DFT results

Formula, Case, Method, Remark, Total in-plane IR intensity per cell (both components added) [km/mol]
Si(001)-2×1 with adsorbed H on all spectator sites, "band of the Ge-H stretch of GeH2 bonded to two Si (the higher in wavenumber of 2 such; one mode per cell) at the reacting site before the step Cl* + H* → HCl(g) (with one atom from each of two neighbouring top atoms that aren't dimerised (GeH-Cl and GeH-H); each site atom also has an outer H), cell covering 2.4 square nanometres", DFT (PBEsol), "not checked against measurements; rough, from few k-points", 3.8
"SiO2(101) (α-cristobalite, 4.9 single silanols/nm²)", "band of the Hf-O stretch of OH bonded to Hf (the 3rd highest in wavenumber of 3 such; 2 modes per cell) at the reacting site before the step Hf-O-H* + HfCl4 → Hf-O-HfCl3* + HCl (earlier: HfCl4 binds at O-H and loses Cl as HCl, then H2O replaces the grafted group's Cl with OH, releasing HCl (three times)), cell covering 1.6 square nanometres", DFT (PBEsol), "not checked against measurements; rough, from few k-points", 400